Computed values

Compound & Symmetry & System & Method & Remark & Result \\
\hline
RhAs3 & Im-3 & Fe substituting for Rh, 1 in 8 & rVV10 & - & substitution energy E_sub 0.98 eV \\
palladium platinum nickel germanide PdPt₂NiGe₂ & P3m1 & (11-20) surface, t_film = 4.0 Å & PBEsol+DMFT & - & largest screened d-shell local moment in the paramagnetic phase 0.239 μ_B; maximum equal-time d-shell moment 1.009 μ_B; ratio of the quasiparticle effective mass to the band mass 1.304 \\
MnZn2O3 & Cc & F substituting for O (site 1 of 3), 1 in 18 & GGA-PBEsol & doubtful: it relaxed to a cell whose proportions differ from the given one's by over 8% & total magnetization of the cell 0.033 μ_B; highest spin moment of any atom 3.904 μ_B \\
gold indium chromium sulfide AuInCr₄S₈ & F-43m & - & SCAN & - & highest spin moment of any atom 3.002 μ_B \\
InSbS4 & P2/m & - & r2SCAN+rVV10 & - & average spacing between neighboring layers 5.900 Å \\
FeCo₄Ni intermetallic & P3m1 & (11-20) surface, t_film = 6.1 Å & HSE12 & doubtful: the cells may differ in a second way, such as a distortion that only some of them made, so their differences needn't come from the stated change & magnetic moment 2.04 μB per atom \\
TaMn4Al3 & P4/mmm & (110) surface, 6.3 Å film & GGA-PBEsol & doubtful & density of electronic states g(E) within roughly 0.2 eV on either side of the Fermi level 0.716 states/eV per atom; spin polarization around the Fermi energy -54.00 % \\
Al6C3N2 & R-3m & Bi substituting for Al (next to 3 C), 1 in 18 & r²SCAN & - & substitution energy E_sub 7.14 eV \\